r²SCAN+rVV10 on rescaled rev-vdW-DF2 geometries gives N-terminated ε-TaN(10$\bar{1}$1) with one Ta atom 0.9 Å below the surface replaced by Pd (remark: the same calculation in rev-vdW-DF2 missed its lab check on pure metals; a host atom moved far off its site) a substitution energy (Pd taken from solid Pd, Ta returned to solid Ta) of 2.17 eV and a segregation energy (from the like site 3.3 Å deep, negative if this site is favored) of -1.67 eV.

r²SCAN+rVV10 on rescaled rev-vdW-DF2 geometries gives the Pt_Ti defect 3.8 Å beneath the Si/Ti-terminated (0001) surface of Ti$_5$Si$_3$ (remark: the same calculation in rev-vdW-DF2 missed its lab check on pure metals; the slab may have a lower magnetic state) a substitution energy (Pt taken from solid Pt, Ti returned to solid Ti) of 0.13 eV.

PBEsol on r²SCAN geometries predicts that substitutional palladium on an tantalum site in a-Ta$_{50}$C$_{25}$N$_{25}$ (unweighted average over sites) (remark: not checked against measurements; a learned potential made the glass) has a substitution energy (against bulk Pd and bulk Ta) of 1.69 eV.

rev-vdW-DF2 gives substitutional Pt on the Si site 4.5 Å below the Mo/Si-terminated (110) surface of tetragonal MoSi$_2$ (remark: this method missed its lab check on pure metals) a substitution energy (Pt taken from solid Pt, Si returned to solid Si) of 2.23 eV.

RPBE on r²SCAN geometries gives substitutional gold on an molybdenum site in a-MoN (unweighted average over sites) (remark: not checked against measurements; a learned potential made the glass) a substitution energy (against bulk Au and bulk Mo) of 2.99 eV.

PBEsol on r²SCAN geometries gives substitutional niobium on an tantalum site in a-Ta$_{39}$Al$_{14}$N$_{47}$ (unweighted average over sites) (remark: not checked against measurements; a learned potential made the glass) a substitution energy (against bulk Nb and bulk Ta) of -0.04 eV.

r²SCAN+rVV10 on rescaled rev-vdW-DF2 geometries gives a substitutional Co atom in the top layer of Ru(10$\bar{1}$1) (remark: the same calculation in rev-vdW-DF2 missed its lab check on pure metals) a substitution energy (Co taken from ferromagnetic solid Co, Ru returned to solid Ru) of 0.09 eV.

r²SCAN+rVV10 on rescaled rev-vdW-DF2 geometries gives Sc-substituted Al$_3$Ta(110) (Al-terminated, one Al → Sc, site depth 5.3 Å) (remark: the same calculation in rev-vdW-DF2 missed its lab check on pure metals) a substitution energy (Sc taken from solid Sc, Al returned to solid Al) of 1.19 eV.

RPBE on r²SCAN geometries predicts that substitutional indium on an copper site in a-Cu$_{50}$Zr$_{50}$ (unweighted average over sites) (remark: not checked against measurements; a learned potential made the glass) has a substitution energy (against bulk In and bulk Cu) of 0.32 eV.

rev-vdW-DF2 predicts that a single Zn_Si defect in the first atomic layer of Ni/Si-terminated NiSi(010) (cell edges b₀ < a₀ < c₀) (remark: this method missed its lab check on pure metals) has a substitution energy (Zn taken from solid Zn, Si returned to solid Si) of 0.19 eV and a segregation energy (from the like site 5.0 Å deep, negative if this site is favored) of -0.51 eV.

r²SCAN+rVV10 on rescaled rev-vdW-DF2 geometries gives a substitutional Nb atom in the top layer of Al(111) (remark: the same calculation in rev-vdW-DF2 missed its lab check on pure metals) a substitution energy (Nb taken from solid Nb, Al returned to solid Al) of -0.50 eV and a segregation energy (from the like site 4.7 Å deep, negative if this site is favored) of 0.77 eV.

rev-vdW-DF2 gives a substitutional Zr atom in the top layer of Mo(100) (remark: this method missed its lab check on pure metals) a substitution energy (Zr taken from solid Zr, Mo returned to solid Mo) of -1.33 eV and a segregation energy (from the like site 4.6 Å deep, negative if this site is favored) of -1.48 eV.

RPBE on rescaled rev-vdW-DF2 geometries predicts that substitutional Sc at the Ni site 1.4 Å below the Al-terminated NiAl(100) surface (remark: the same calculation in rev-vdW-DF2 missed its lab check on pure metals; the clean slab may be magnetic; metastable, as a structure with a displaced host atom lies lower) has a substitution energy (Sc taken from solid Sc, Ni returned to ferromagnetic solid Ni) of 1.29 eV.

BEEF-vdW on rescaled rev-vdW-DF2 geometries predicts that Ti_Si antisite 0.7 Å below the Si/Ti-terminated TiSi(210) surface (axis convention b < c < a) (remark: the same calculation in rev-vdW-DF2 missed its lab check on pure metals) has a substitution energy (Ti taken from solid Ti, Si returned to solid Si) of 2.40 eV and a segregation energy (from the like site 5.0 Å deep, negative if this site is favored) of -0.26 eV.

RPBE on r²SCAN geometries predicts that substitutional platinum on an molybdenum site in a-MoN (unweighted average over sites) (remark: not checked against measurements; a learned potential made the glass) has a substitution energy (against bulk Pt and bulk Mo) of 2.34 eV.

RPBE on r²SCAN geometries predicts that substitutional lithium on an titanium site in a-Ru$_{50}$Ti$_{50}$ (unweighted average over sites) (remark: not checked against measurements; a learned potential made the glass; only 1 site gave a value) has a substitution energy (against bulk Li and bulk Ti) of 1.28 eV.

rev-vdW-DF2 gives a single iridium atom substituted into the titanium lattice 2.2 Å beneath the (0001) face (remark: this method missed its lab check on pure metals; magnetic, but relaxed without spin) a substitution energy (Ir taken from solid Ir, Ti returned to solid Ti) of -1.38 eV and a segregation energy (from the like site 4.5 Å deep, negative if this site is favored) of 0.11 eV.

PBEsol on r²SCAN geometries predicts that substitutional yttrium on an tungsten site in a-W$_2$C (unweighted average over sites) (remark: not checked against measurements; a learned potential made the glass) has a substitution energy (against bulk Y and bulk W) of -0.05 eV.

rev-vdW-DF2 predicts that the Zr_Co defect 0.2 Å beneath the Al/Co-terminated (110) surface of CoAl (remark: this method missed its lab check on pure metals) has a substitution energy (Zr taken from solid Zr, Co returned to ferromagnetic solid Co) of 0.54 eV and a segregation energy (from the like site 4.1 Å deep, negative if this site is favored) of -2.23 eV.

RPBE on rescaled rev-vdW-DF2 geometries predicts that Pd-substituted Al$_3$Ti(110) (Al-terminated, one Al → Pd, site depth 4.0 Å) (remark: the same calculation in rev-vdW-DF2 missed its lab check on pure metals) has a substitution energy (Pd taken from solid Pd, Al returned to solid Al) of 0.45 eV.

r²SCAN predicts that substitutional rhenium on an ruthenium site in a-Ru$_{72}$B$_{28}$ (unweighted average over sites) (remark: not checked against measurements; a learned potential made the glass) has a substitution energy (against bulk Re and bulk Ru) of -0.13 eV.

rev-vdW-DF2 predicts that Rh in place of one Si atom 0.4 Å below the Si-terminated NbSi2(10-12) surface (remark: this method missed its lab check on pure metals) has a substitution energy (Rh taken from solid Rh, Si returned to solid Si) of 0.84 eV and a segregation energy (from the like site 4.1 Å deep, negative if this site is favored) of -0.53 eV.

r²SCAN+rVV10 on rescaled rev-vdW-DF2 geometries predicts that Sb substituting for one Al atom at a depth of 2.1 Å in Al/Ru-terminated RuAl(110) (remark: the same calculation in rev-vdW-DF2 missed its lab check on pure metals; the slab may have a lower magnetic state) has a substitution energy (Sb taken from gaseous SbH3 minus 3/2 H2, Al returned to solid Al) of -0.30 eV and a segregation energy (from the like site 4.2 Å deep, negative if this site is favored) of 0.05 eV.

BEEF-vdW on rescaled rev-vdW-DF2 geometries predicts that Rh substituted for a single top-layer Si atom at the Ru/Si-terminated (110) face of CsCl-structured RuSi (remark: the same calculation in rev-vdW-DF2 missed its lab check on pure metals) has a substitution energy (Rh taken from solid Rh, Si returned to solid Si) of 1.65 eV and a segregation energy (from the like site 4.2 Å deep, negative if this site is favored) of -0.50 eV.